With r2SCAN, of the electrons alone, at long wavelengths, we obtain for galena (PbS) a refractive index of 3.737 and a double refraction of 0.000. When PbS (Fm-3m) is measured, the refractive index is 3.9 (at 589 nm).
Calculations on MnSb2S4 (R-3m) with PBEsol+U, on the structure from r2SCAN+rVV10, of the electrons alone, at long wavelengths yield a refractive index of 3.646 and a double refraction of 0.810.
With HSE06, on the structure from r2SCAN+U, of the electrons alone, at long wavelengths, we obtain for TiZrCu4Gd4La4O20 (P-1) a refractive index of 2.178 and a double refraction of 0.152.
With r2SCAN, of the electrons alone, at long wavelengths, we obtain for CaY4ReIr2AlH24 (R3m) a refractive index of 2.241 and a double refraction of 0.018.